Computed values

r²SCAN+rVV10 with HSE06 band edges predicts that a beryllium-for-tin substitution in romarchite (SnO) (in the growth that favours it most, with chemical potentials relative to the elements of -3.11 eV for Be and 0 eV for Sn) (remark: an unsure finite-size correction; not checked against measurements) has a defect formation energy of the 0 charge state for E<sub>F</sub> at the valence band edge of 1.97 eV and a formation energy ΔE<sub>f</sub> with the Fermi level at the center of the bandgap of 1.97 eV.
r²SCAN+rVV10 on rev-vdW-DF2 geometries predicts that an ordered monolayer of the thiol C12H23F3S (R-SH → RS* + H*, R = 12,12,12-trifluorododecyl, H* on a surface anion) on bare (001)-oriented monoclinic HfO<sub>2</sub> surface (2.53 molecules per nm², 2 per cell) (remark: not checked against measurements; includes a rearrangement of the surface) has a per-molecule reaction energy ΔE<sub>r</sub> (from the uncoated surface and gaseous reactant, ΔE<sub>r</sub> < 0 favorable) of -2.78 eV.
r²SCAN+rVV10//rev-vdW-DF2 gives the reaction CH3C(CH)O* → CH3CO* + CH* on Ir(111) (remark: not checked against measurements) a Δ<sub>r</sub>E for separately adsorbed species of -0.59 eV.
ωB97M-V//r²SCAN+rVV10 predicts that the reaction O-H* + Mo(cht)(CO)3 → O-Mo(CO)3(cht·H)* (Mo(cht)(CO)3 = tricarbonyl(cycloheptatriene)molybdenum) at a full inhibitor layer of (dimethylamino)trimethylsilane (bound by SiMe3(NMe2) + H* → SiC3H9* + C2H7N; 2.8 per nm²), less one molecule per cell, on amorphous SiO2 with 4.1 OH per nm² (1.45 nm² cell) (remark: not checked against measurements; from a constrained structure, not a true saddle; one patch of a glass that a learned potential made; the slab has a lower form) has an E<sub>TS</sub> relative to the separated reactants of 0.73 eV, a ΔE‡ (from the adsorbed state) of 1.55 eV and a TS energy on the inhibited surface relative to that on the uninhibited surface, each at its best site of 0.69 eV.
r²SCAN predicts that La on Hf's site in HfZrO4 (space group P21) (an ordered alloy) has a Bader charge on La for defect charge state q = +1 of 2.17 e and a Bader charge on La for defect charge state q = -1 of 2.14 e.
r²SCAN+rVV10 gives CO adsorbed at the bare (110) facet of InP (coverage 0.68 per nm², intact) a minimum C-In distance between adsorbate C and surface In of 2.58 Å and a largest C-O bond length change upon adsorption of -0.003 Å.
HSE06 on r²SCAN geometries predicts that an H atom (neighbours Ga at 1.56 Å (which has 3 O); nearest O at 2.45 and 2.49 Å) at an O vacancy holding two H (charge +1; as one H on metal and a hydroxyl; the missing O was bonded to 1 In and 2 Ga; nearest metals Ga at 2.0 Å, Ga at 2.2 Å, In at 2.3 Å, Zn at 2.9 Å and Zn at 3.0 Å) in amorphous InGaZnO4 (remark: a learned potential made the glass; it may ionize in a larger cell; this form is never the stable one in HSE06) has a s contribution to the local spin moment in the PAW sphere of 0.006 electrons.
r²SCAN+rVV10 on rev-vdW-DF2 geometries predicts that an ordered monolayer of the phosphonic acid C12H24F3O3P (R-PO(OH)2 → RPO3H* + ½ H2, R = 12,12,12-trifluorododecyl) on clean tungsten (110) surface (4.04 molecules per nm², 2 per cell) (remark: this kind of calculation missed its lab check; such changes were mostly too negative) has a WF shift vs. uncoated substrate of -1.92 eV.